Simulation summary

I substituting for Se (site 3 of 3) in W2SSe3 [P-6m2] (1 in 18) was studied in r2SCAN+D3(BJ), where its substitutional energy equals 2.02 eV.